DFT results

Sn4Ni3 [C2/m, #12] | LAK (remark: not checked against measurements) | ballistic-limit conductance per cross-sectional area, current crossing the (111) plane: 0.567 ×10¹⁵ S/m² | ⟨G/A⟩ in the ballistic limit, averaged over all plane normals: 0.519 ×10¹⁵ S/m²
Ag2Ca [Imma, #74] | TASK (remark: not checked against measurements) | ballistic-limit conductance per cross-sectional area, current crossing the (001) plane: 0.476 ×10¹⁵ S/m² | ballistic-limit conductance per cross-sectional area, current crossing the (100) plane: 0.540 ×10¹⁵ S/m² | ballistic-limit conductance per cross-sectional area, current crossing the (010) plane: 0.413 ×10¹⁵ S/m² | ballistic-limit conductance per cross-sectional area, current crossing the (110) plane: 0.535 ×10¹⁵ S/m² | ballistic-limit conductance per cross-sectional area, current crossing the (101) plane: 0.535 ×10¹⁵ S/m² | ballistic-limit conductance per cross-sectional area, current crossing the (011) plane: 0.440 ×10¹⁵ S/m²